Calculated properties

Compound; Case; Theory; Remark; Minimum rigid work of separation over all cuts [J/m²]; Relaxed separation work at the cut weakest under rigid separation [J/m²]; Rigid work of separation between the lower Mo and the TaN [J/m²]; Unrelaxed separation work between the TaN and the overlying Mo [J/m²]
Mo/TaN/Mo trilayer of bcc Mo(110) and approximately 15 Å of TaN quenched from the melt; the lowest in energy of 3 small samples, listed from the bottom up, close-packed rows parallel; r2SCAN; "this method missed its lab check; a learned potential made the glass; it has moments that may be an artifact"; 4.82; 3.05; 5.30; 5.97